r2SCAN predicts that orthorhombic Li6Sr3Ta2O11 (#51) has a shear modulus G of 58.6 GPa, a tensile modulus of 148 GPa, a transverse contraction ratio of 0.26, a mass per unit volume of 5.47 g cm⁻³, a bulk modulus of 102 GPa and a universal anisotropic index of 0.11.
r2SCAN gives orthorhombic Sn3SbAs4 (#65) a formation enthalpy of -0.01 eV/atom.